When the reaction Si-O + H2 → Si-H + H-O of one molecule with one Si-O bond in porous organosilicate glass (SiCOH) with two methyl groups to three Si (modelled as Si27C18O45H54) (at one 1.62 Å bond picked as typical, with the attacked Si bonded to 3 O and 1 C, and the leaving O to 2 Si at an angle of 139° to the bond, in the product) is calculated with r2SCAN+rVV10 (remark: the glass is a bond-switching model), the atoms-in-molecules (AIM) charge on the Si undergoing attack is 3.01 e, the atoms-in-molecules (AIM) net charge of the leaving oxygen is -1.47 e, the Bader charge of the molecule's attacking hydrogen is -0.68 e and the net Bader charge on the transferring H is 0.66 e.
When the reaction Si-CH3 + HCl → Si-Cl + CH4 of one molecule with one Si-CH3 bond in Si36N22C28H54 model of a-SiCN:H at 39 at% H (cleavage product of one typical scissile bond (1.86 Å), from attack at Si bearing 2 N and 2 C, leaving-group C attached to 3 H and 1 Si at 110°, 110° and 113° to the original bond) is calculated with r2SCAN+rVV10 (remark: the glass is a bond-switching model), the atoms-in-molecules (AIM) charge on the Si undergoing attack is 2.98 e and the q_Bader(Cl of the molecule) is -0.79 e.
When the reaction Si-Si + H2O → Si-OH + H-Si of one molecule with one Si-Si bond in amorphous hydrogenated silicon carbide (a-SiC:H) containing 42 at.% hydrogen (Si40C44H60 model) (at one 2.31 Å bond picked as typical, with the attacked Si bonded to 1 H, 2 C and 1 Si, and the leaving Si to 2 C and 2 Si at angles of 103°, 113° and 114° to the bond, before the molecule comes) is calculated with r2SCAN+rVV10 (remark: the glass is a bond-switching model), the atoms-in-molecules (AIM) charge on the Si undergoing attack is 2.11 e and the atoms-in-molecules (AIM) net charge of the leaving silicon is 1.54 e.
When the reaction Si-O + H2O → Si-OH + H-O of one molecule with one Si-O bond in densified vitreous SiO2 (at one 1.64 Å bond picked for a low product, with the attacked Si bonded to 4 O, and the leaving O to 2 Si at an angle of 123° to the bond, before the molecule comes) is calculated with r2SCAN+rVV10 (remark: the glass is a bond-switching model), the atoms-in-molecules (AIM) charge on the Si undergoing attack is 3.26 e and the atoms-in-molecules (AIM) net charge of the leaving oxygen is -1.62 e.
We ran r2SCAN+rVV10 on the reaction Si-O + H2 → Si-H + H-O of one molecule with one Si-O bond in fluorine-doped silicate glass (SiOF) with 7 at% F (Si36F8O68 supercell) (at one typical 1.62 Å bond of the attacked SiO4 unit, leaving O shared by 2 Si with a bond angle of 128°, transition-state values) (remark: the glass is a bond-switching model; a higher saddle may lie on the way) and found that its atoms-in-molecules (AIM) charge on the Si undergoing attack is 3.21 e, its atoms-in-molecules (AIM) net charge of the leaving oxygen is -1.55 e, its Bader charge of the molecule's attacking hydrogen is -0.62 e and its net Bader charge on the transferring H is 0.60 e.
When the reaction Si-N + NH3 → Si-NH2 + H-N of one molecule with one Si-N bond in amorphous SiOCN with 11 at.% H (Si40O40N18C10H14 model) (at one 1.75 Å bond picked for a low transition state and for a low product, with the attacked Si bonded to 2 O and 2 N, and the leaving N to 3 Si at angles of 125° and 126° to the bond, at the transition state) is calculated with r2SCAN+rVV10 (remark: the glass is a bond-switching model), the atoms-in-molecules (AIM) charge on the Si undergoing attack is 3.18 e, the atoms-in-molecules (AIM) net charge of the leaving nitrogen is -2.15 e, the q_Bader(N of the molecule) is -1.54 e and the net Bader charge on the transferring H is 0.51 e.